{"formula": "Cl occupying the oxygen site in amorphous 1:3:2 In-Ga-Zn oxide", "case": "at an O site originally bonded to Ga at 1.79 Å, Zn at 1.94 Å, Zn at 2.10 Å, In at 2.41 Å", "xc": "DD-PBE0", "remark": "a learned potential made the glass; not checked against measurements; one site in one model; includes a lasting rearrangement of the glass", "energy of reaction of ½Cl2 with the oxygen vacancy of charge 0 to give a filled site of charge +1 (Fermi level at the bottom of the conduction band, negative if energetically favourable) [eV]": 0.09}
{"formula": "O-site N in amorphous Ga-Zn mixed oxide ([Ga]:[Zn] = 2:1)", "case": "at an O site originally bonded to Ga at 1.82 Å, Ga at 1.95 Å, Zn at 1.98 Å", "xc": "HSE06 (relaxed in HSE06)", "remark": "a learned potential made the glass; not checked against measurements, and a related check on crystals missed; one site in one model", "energy of reaction of ½N2 with the oxygen vacancy of charge 0 to give a filled site of charge -1 (Fermi level at the bottom of the conduction band, negative if energetically favourable) [eV]": -0.23, "energy of reaction of ½N2 with the oxygen vacancy of charge +2 to give a filled site of charge -1 (Fermi level at the bottom of the conduction band, negative if energetically favourable) [eV]": -1.14}